Simulation summary

TiSi (space group P4/mmm), on the lattice of TiAl by PET-OMAD-S (machine-learned potential) (remark: without LO-TO splitting) -> highest Γ-point phonon frequency 252 cm-1
Sc<sub>2</sub>NbVO<sub>7</sub> (space group Cm, #8) by SOGGA -> E<sub>f</sub> -3.0 eV/atom
ZrCoZnIn (space group F-43m) by SevenNet-l3i5 (machine-learned potential) -> volume per atom 16 Å3/atom
NbCoPtSi<sub>2</sub> (space group I-4m2, #119) by HSE06 -> C<sub>44</sub> 62.02 GPa, ν (Hill average) 0.331, longitudinal wave speed c<sub>L</sub> in a polycrystal 5.913 km/s, v<sub>t</sub> (polycrystal) 2.975 km/s, θ<sub>D</sub> from elastic constants 414.1 K
Ag4Ti2S2Te3Se (space group P1) by PET-OMat-S (machine-learned potential) -> B<sub>0</sub> 39 GPa
BaCuSn<sub>3</sub> (space group I4mm, #107) by r2SCAN -> volume per atom 27 Å3/atom
Ti3AuN2 (space group P63/mmc) by MACE-MPA-0 (machine-learned potential) -> Voigt–Reuss–Hill shear modulus 72.12 GPa, VRH Young's modulus 190.2 GPa, C<sub>11</sub> 294.4 GPa, C<sub>12</sub> 103.0 GPa, C<sub>13</sub> 122.3 GPa, C<sub>33</sub> 288.0 GPa
VRh (space group Pm-3m, #221) by LDA+SOC -> net magnetic moment μ 0.8 Bohr magnetons per atom
MgAuZn<sub>2</sub>Se<sub>4</sub> (space group I-42m, #121) by HSE06 (remark: doubtful: the cell is unstable against strain in DFT) -> C<sub>11</sub> -28.31 GPa, C<sub>12</sub> 142.5 GPa, C<sub>13</sub> 52.21 GPa, C<sub>33</sub> 87.43 GPa, C<sub>44</sub> 20.59 GPa
Li2Tl2SSe3 (space group C2) by HSE06 -> calculated bandgap energy 1.7 eV
Ga<sub>2</sub>PAs (space group Pmn2<sub>1</sub>, #31) by PBEsol (remark: without LO-TO splitting) -> highest Γ-point phonon frequency 365 cm-1
In<sub>6</sub>AsP<sub>2</sub>Sb<sub>3</sub> (space group C2/m, #12) by r2SCAN -> E<sub>f</sub> -0.1 eV/atom